Q: What does r²SCAN give for Li8Fe3N6 (space group Ibam)?
A: The density is 3.17 g/cm³, the cohesive energy is 3.75 eV/atom and the states at Fermi level is 0.062 per eV per atom.

Q: What does PBE give for KSrSb (space group No. 194)?
A: The density is 3.83 g/cm³, the energy above competing phases is -23 meV/atom and the cohesive energy is 2.51 eV/atom.